Simulation summary

r2SCAN+rVV10 gives a CuInP2S6-type monolayer of CuGaP2S6 (relaxed from a polar start, dipole pointing up) (remark: not checked against measurements; another form is lower than the polar one) a minimum Ga–S distance for 6-fold coordinated Ga of 2.41 Å, a d_max(Ga–S) for 6-coordinated Ga of 2.62 Å and a Cu–S interatomic distance around Cu with 3 nearest neighbours of 2.20 Å.